According to PBE0, RbNaMg2As2 (P4mm) (on the lattice of KNaMg2As2) has a theoretical smallest direct gap of 2.321 eV.
At the PBEsol+SOC level, BaSe2Te (Cc) (remark: doubtful: it includes the strain energy of another functional's geometry) shows an energy of formation of -0.94 eV per atom.
According to DFT-r2SCAN, SnSi5C6 (C222) has a hole mass (harmonic mean over directions) of 0.501 m_e, a shear modulus (Hill average) of 175.3 GPa, a Young's modulus (Hill average) of 411.1 GPa, a Poisson's ratio (Hill average) of 0.173 and a Vickers hardness (empirical estimate) of 26.47 GPa.
According to LC-ωPBE, SrSiO3 (Pm-3m) (+3% uniaxial strain along [110]) has a theoretical band gap of 10.15 eV.
Measurements on TaSe2 (R3m) find a = 3.437 Å (3R) and a density of 8.6 g/cm³ (3R). At the r2SCAN+D3(BJ) level, 3R-tantalum diselenide shows a lattice constant a of 3.447 Å, a lattice constant c of 19.30 Å, a density of 8.499 g/cm³, a mean distance to the nearest neighbour of 2.591 Å and a mean distance from Ta to its 6 nearest neighbours of 2.592 Å.
At the DFT-r2SCAN level, strontium platinum phosphide (SrPtP) (P63/mmc) (remark: doubtful) shows a resistivity at 300 K of 38.3 μΩ cm.
According to DFT-r2SCAN, the Au-Mg-Cu compound AuMgCu2 (P4/mmm) has a resistivity times mean free path, ρλ (in the basal plane) of 8.098 10⁻¹⁶ Ω m² and a resistivity times mean free path, ρλ (along c) of 7.280 10⁻¹⁶ Ω m².
At the MACE-MPA-0 (machine-learned potential) level, SnPbGe3Si3 (Pm) shows an energy of formation of 0.16 eV per atom.
According to r2SCAN+D3(BJ), V5Ga (P2/m) has a volume of 13.1 Å³ per atom.
At the DFT-r2SCAN level, LuNbS4 (P2/c) shows a volume of 21.2 Å³ per atom.
At the vdW-DF3-opt1 level, Cd3Hg2Se4Te (Cm) (remark: doubtful: it includes the strain energy of another functional's geometry) shows an energy of formation of -0.35 eV per atom.
At the DFT-r2SCAN level, zirconium gallium carbide (Zr2GaC) (R3m) (remark: doubtful) shows a resistivity from phonons at 300 K (in the basal plane) of 24.49 μΩ cm, a resistivity from phonons at 300 K (along c) of 172.9 μΩ cm, an electron-phonon coupling constant λ of 0.535 and an electrons' mean free path at 300 K of 6.761 nm.